Calculated properties

Within HSE06 hybrid DFT, the Hf-Mn-Cu-Zn compound HfMnCu3Zn (space group R3m) (remark: not the ground state; doubtful: the cell and its end members may not have kept one structure) is found to have an energy relative to the composition-weighted average of HfCu4Zn and HfMn4Zn in their F-43m forms of -223.7 meV atom⁻¹.